uncovered (111) face of iridium, surface Ir atom (bonded to 9 Ir, and to Pt of the adsorbate; level with the adsorbate-free surface's top heavy atom; one of 3 alike) beside the adsorbed product of the step Pt(MeCp)Me3 → Pt(MeCp)Me2* + Me*, adsorbed at a surface density of 0.98 × 10¹⁴ per cm²
functional: r2SCAN+rVV10
remark: the product may have lower forms
shortest bond length Ir-Ir: 2.64 Å
longest bond length Ir-Ir: 2.76 Å
bond length Ir-Pt (to the adsorbate): 2.63 Å